First-principles data

Fe (space group Im$\bar{3}$m) (pure shear stress on the (110) plane in the [1$\bar{1}$0] direction) was studied in GGA-PBEsol, where its min. Fe-Fe distance at max. stress (neighbors defined at zero strain) equals 2.42 angstrom and its max. Fe-Fe interatomic distance at max. stress (zero-strain neighbor list) equals 3.15 angstrom.